DFT results

Within r²SCAN, Al2InAs3 (I-4m2, #119) is found to have an average volume per atom of 24.6 Å³ per atom. Within PBE+D3(BJ), PtSSe (C2/m) (+4.5% biaxial strain in the (010) plane, other dimensions held) (remark: doubtful) is found to have an electronic density of states near the Fermi level (within about 0.2 eV) of 0.114 states/eV per atom.